Simulation summary

Crystal, Symmetry, Method, Density [g/cc], E_compound − E_competing phases [meV per atom], Atomization energy per atom [eV/atom]
K₃BiO₄, No. 2, r2SCAN, 4.28, -43, 3.46